{"compound": "MnV2O6 (manganese metavanadate)", "space_group": "P4_2/mnm, #136", "method": "HSE06, on the structure from r2SCAN+U", "high-frequency dielectric constant": 8.43}
{"compound": "BaLa4Ti4O15 (barium lanthanum titanium oxide)", "space_group": "P3c1, #158", "method": "r2SCAN meta-GGA", "high-frequency dielectric constant": 5.31, "lowest zone-centre optical mode frequency [cm⁻¹]": 43, "top of the phonon spectrum at Γ with the LO–TO correction applied [cm⁻¹]": 790, "mean infrared-active phonon frequency [cm⁻¹]": 95}